First-principles data

BiGe2ScTe5 (P3m1, #156), -3% equibiaxial strain in (0001), other strain components zero by rev-vdW-DF2 -> harmonic mean of the directional hole effective masses 0.125 mₑ, strain-induced change in total energy 18.23 meV atom⁻¹, ⟨σ∥⟩ (tension positive) -3.439 GPa
AsPPb2Rb2 (R3m, #160) by r2SCAN+rVV10 -> harmonic mean of the directional hole effective masses 0.445 mₑ
CsHgAlF6 (cesium mercury aluminum fluoride) (P312, #149) by OFR2 (remark: doubtful) -> harmonic mean of the directional hole effective masses 6.887 mₑ
C2N2Te3 (Pnma, #62) by rev-vdW-DF2 (remark: doubtful) -> harmonic mean of the directional hole effective masses 0.818 mₑ
Ba2HfSe4 (P21/m), +2.25% shear strain between [100] and [010] by hybrid DFT (HSE06) (remark: doubtful) -> harmonic mean of the directional hole effective masses 1.385 mₑ
Mg2ZnO3 (magnesium zinc oxide) (I4/mmm, #139), under biaxial strain of +1% in the (100) plane by mBJ (remark: doubtful) -> harmonic mean of the directional hole effective masses 1.003 mₑ
Nb2Co2GaSb (I-42d) by DFT (r2SCAN) -> harmonic mean of the directional hole effective masses 0.564 mₑ
orthorhombic HgO, under biaxial strain of -1.6% in the (010) plane by rev-vdW-DF2 (remark: doubtful) -> harmonic mean of the directional hole effective masses 1.208 mₑ
SrGeN2O8 (C2/m) by hybrid DFT (HSE06) (remark: doubtful) -> harmonic mean of the directional hole effective masses 1.477 mₑ
InSSbSe2 (P3m1, #156) by DFT (LDA) -> harmonic mean of the directional hole effective masses 0.477 mₑ, median optical transition energy E_med 2.882 eV
Al4As4GaInP2 (Cm, #8), with the lattice vectors of InGaAl4Sb4P2 by DFT-PBEsol (remark: doubtful: the gap is so narrow that the bands may be inverted) -> harmonic mean of the directional hole effective masses 0.072 mₑ
C3H20N4O10 (Fmm2, #42), at 2 GPa by vdW-DF3-opt2 (remark: doubtful) -> harmonic mean of the directional hole effective masses 5.319 mₑ
Cs2H6Si (Fm-3m, #225), +2% [001] uniaxial strain, lateral dimensions fixed by hybrid DFT (HSE06) (remark: doubtful) -> harmonic mean of the directional hole effective masses 1.934 mₑ
NaBaZnSb (sodium barium zinc antimonide) (F-43m, #216), with the lattice vectors of NaBaHgSb by mBJ (remark: doubtful) -> harmonic mean of the directional hole effective masses 0.535 mₑ
ZnAs2Te (R3m) by PBEsol+D3 -> harmonic mean of the directional hole effective masses 0.226 mₑ, modulus of rigidity (Hill average) 22.96 GPa, modulus of elasticity (Hill average) 60.87 GPa, c11 87.92 GPa, c12 44.70 GPa
AsF5Fr2O (I4mm, #107), at 1.5 GPa by hybrid DFT (HSE06) (remark: doubtful) -> harmonic mean of the directional hole effective masses 2.249 mₑ
Al2N2OSZn2 (Pm, #6) by DFT-PBEsol -> harmonic mean of the directional hole effective masses 0.526 mₑ, modulus of rigidity (Hill average) 43.58 GPa, modulus of elasticity (Hill average) 117.1 GPa, νH 0.344, vL (polycrystal) 6.591 km/s
CdCu2SiTe4 (Ama2, #40), +6.75% [100]/[010] shear strain by DFT (r2SCAN) -> harmonic mean of the directional hole effective masses 0.221 mₑ, strain-induced change in total energy 6.191 meV atom⁻¹, shear stress component 1.040 GPa
CdI2 (cadmium iodide), 2D form by GLLB-SC -> harmonic mean of the directional hole effective masses 0.718 mₑ
SrSnZr2O6 (strontium tin zirconium oxide) (R3, #146) by v2-sregTM -> harmonic mean of the directional hole effective masses 1.283 mₑ
Ag2MgSiO4 (I-4), at 2 GPa by DFT-PBEsol (remark: doubtful) -> harmonic mean of the directional hole effective masses 2.258 mₑ
Ga2S3 (gallium sulfide) (I41md, #109) by DFT-PBEsol -> harmonic mean of the directional hole effective masses 0.598 mₑ
Rb2LiAuH6 (rubidium lithium gold hydride) (I4/mmm, #139), +1% uniaxial strain parallel to [100] by DFT (r2SCAN) (remark: doubtful) -> harmonic mean of the directional hole effective masses 0.881 mₑ
CCuNO (Cm, #8) by DFT-PBEsol (remark: doubtful) -> harmonic mean of the directional hole effective masses 2.613 mₑ